Within r²SCAN+rVV10, a regular Si–O bond near the SiO2/Si0.75Ge0.25(001) interface, with the Si0.75Ge0.25 strained to Si (0.8 Å into the amorphous SiO2 from interface 1, total charge 0, reaction: Si-O + NH3 → Si-NH2 + H-O) (remark: one path at one site in one model; may include a change elsewhere in the stack; not checked against measurements) is found to have an energy of the initial state relative to the neutral site alone and NH3 in the gas of 0.09 eV, an energy of the transition state relative to the neutral site alone and NH3 in the gas of 2.41 eV and an energy of the final state relative to the neutral site alone and NH3 in the gas of 2.02 eV.